Calculated properties

Task: estimate the r2SCAN+SOC result for S substituting for Bi in Ba2ZnBi2 in C2/c (1 in 12).
Answer: substitution energy -1.0 eV

Q: What does r2SCAN+SOC give for Cd substituting for Cu in RbCuTe3 in C2/c (1 in 6) (remark: doubtful: it includes the strain energy of another functional's geometry)?
A: The substitution energy is -0.5 eV.

Task: estimate the PBEsol result for Ag substituting for Sn in L12 Pt3Sn in Pm-3m (1 in 8).
Answer: substitution energy 1.6 eV

Task: estimate the r2SCAN result for phosphorus replacing silicon (PSi) (site 1 of 8) in GeSi$_8$C in R3m (sublattice concentration 1/32).
Answer: substitution energy -0.6 eV

Task: estimate the rev-vdW-DF2 result for cesium replacing barium (CsBa) in SnHgBaS$_4$ in Ama2 (sublattice concentration 1/4) (remark: doubtful: it includes the strain energy of another functional's geometry).
Answer: substitution energy 3.6 eV

Task: estimate the HSE06 result for tantalum replacing molybdenum (TaMo) (site 1 of 2) in ordered NbW$_{0.25}$Mo$_{0.75}$ in P4/mmm (sublattice concentration 1/12).
Answer: substitution energy 0.3 eV

Q: What does r2SCAN give for tin replacing gallium (SnGa) in B2 GaCo (sublattice concentration 1/16) (remark: doubtful: it includes the strain energy of another functional's geometry)?
A: The substitution energy is 0.9 eV.

Task: estimate the r2SCAN result for Sn substituting for Al in SrGa3Al4 in P4/mmm (1 in 16) (remark: doubtful).
Answer: substitution energy 0.7 eV

Task: estimate the r2SCAN+D3(BJ)-ATM+SOC result for tin replacing aluminum (SnAl) (site 6 of 7) in Al$_4$Mo in Cm (sublattice concentration 1/24).
Answer: substitution energy 0.7 eV

Q: What does r2SCAN give for indium replacing scandium (InSc) in Sc$_2$LaO$_4$ in I4$_1$/amd (sublattice concentration 1/8)?
A: The substitution energy is 1.8 eV.

Q: What does PBEsol give for iron replacing manganese (FeMn) in AlMn$_4$W in F-43m (sublattice concentration 1/16)?
A: The substitution energy is 0.1 eV.

Task: estimate the PBEsol result for magnesium replacing titanium (MgTi) in ZnTi$_2$N MAX phase (sublattice concentration 1/16).
Answer: substitution energy 1.8 eV

Q: What does r2SCAN give for cesium replacing francium (CsFr) in Pd$_3$Fr$_2$Te$_4$ in Fmmm (sublattice concentration 1/8)?
A: The substitution energy is -0.1 eV.

Q: What does LDA give for aluminum replacing silicon (AlSi) in silicon monotelluride in R-3m (sublattice concentration 1/14)?
A: The substitution energy is -0.6 eV.

Task: estimate the r2SCAN+SOC result for In substituting for Mg in Mg4CuGa in I422 (1 in 16).
Answer: substitution energy -0.1 eV

Q: What does BEEF-vdW give for Sb substituting for Te in KNaCu2Te2 in P-3m1 (1 in 8)?
A: The substitution energy is 1.2 eV.

Q: What does HSE06 give for zirconium replacing tantalum (ZrTa) (site 1 of 2) in Ir$_3$Ta in R-3m (sublattice concentration 1/12)?
A: The substitution energy is -0.1 eV.

Task: estimate the MACE-MPA-0 (machine-learned potential) result for Ga substituting for Al in RhPt2CuAl8 in P422 (1 in 16).
Answer: substitution energy 0.3 eV

Q: What does r2SCAN+D4 give for fluorine replacing chlorine (FCl) (site 2 of 3) in La$_2$H$_2$Cl$_3$I in P3m1 (sublattice concentration 1/12)?
A: The substitution energy is -1.6 eV.

Task: estimate the r2SCAN result for indium replacing cadmium (InCd) in Hg$_3$CdSTe$_3$ in R3m (sublattice concentration 1/4).
Answer: substitution energy 0.5 eV

Q: What does r2SCAN+SOC give for lead replacing tantalum (PbTa) (site 2 of 3) in W$_2$Nb$_3$Ta$_3$C$_4$ in P3m1 (sublattice concentration 1/12)?
A: The substitution energy is 4.4 eV.

Q: What does r2SCAN give for bismuth replacing tin (BiSn) in SnY$_2$Te$_4$ in P-1 (sublattice concentration 1/5) (remark: doubtful)?
A: The substitution energy is 0.7 eV.

Q: What does SCAN give for cesium replacing barium (CsBa) (12-fold site) in Ti$_4$Ba$_3$O$_9$ in R-3m (sublattice concentration 1/6) (remark: doubtful: it includes the strain energy of another functional's geometry)?
A: The substitution energy is 2.1 eV.

Task: estimate the r2SCAN result for cadmium replacing copper (CdCu) in stannite SnHgCu$_2$Se$_4$ in I-42m (sublattice concentration 1/8).
Answer: substitution energy -0.2 eV

Task: estimate the SG4 result for tin replacing aluminum (SnAl) (next to 1 Al) in Al$_4$Ca$_5$ in C2/m (sublattice concentration 1/16) (remark: doubtful: it includes the strain energy of another functional's geometry).
Answer: substitution energy -1.4 eV

Task: estimate the r2SCAN+rVV10 result for iron replacing molybdenum (FeMo) (next to 2 S and 4 Te) in Mo$_3$TiS$_2$Te$_6$ in Pm (sublattice concentration 1/6) (remark: doubtful: it includes the strain energy of another functional's geometry).
Answer: substitution energy 1.9 eV

Q: What does HSE06 give for nitrogen replacing phosphorus (NP) (site 1 of 2) in B$_7$P$_2$As$_3$Sb$_2$ in R3m (sublattice concentration 1/6) (remark: doubtful: it includes the strain energy of another functional's geometry)?
A: The substitution energy is 2.7 eV.

Task: estimate the LDA result for arsenic replacing phosphorus (AsP) (site 2 of 2) in B$_2$PSb in R3m (sublattice concentration 1/18) (remark: doubtful: it includes the strain energy of another functional's geometry).
Answer: substitution energy 0.4 eV

Task: estimate the PET-OMat-S (machine-learned potential) result for strontium replacing titanium (SrTi) in tetragonal perovskite lead titanate (sublattice concentration 1/8).
Answer: substitution energy 4.7 eV

Task: estimate the r2SCAN+D3(BJ) result for a P dopant on a Se site (site 2 of 3) in Re2SSe3 in P-1 (sublattice concentration 1/18).
Answer: substitution energy 1.2 eV

Task: estimate the PBEsol+D3(BJ) result for arsenic replacing sulfur (AsS) in potassium hydrosulfide in Cmcm (sublattice concentration 1/8) (remark: doubtful: it includes the strain energy of another functional's geometry).
Answer: substitution energy 3.2 eV

Q: What does HSE06 give for titanium replacing scandium (TiSc) (site 2 of 2) in yttrium scandate in R3 (sublattice concentration 1/8)?
A: The substitution energy is 1.8 eV.